crystal & space group & case & method & calculated minimum direct band gap [eV] & energy difference ΔE with respect to the unstrained lattice [meV atom⁻¹] & axial stress under uniaxial loading (tensile positive) [GPa] \\
\hline
Ag₇Zr₆F₃₁ & R-3 & +1% strain along [11-20], no Poisson relaxation & HSE06 & 4.931 & 0.520 & 1.255 \\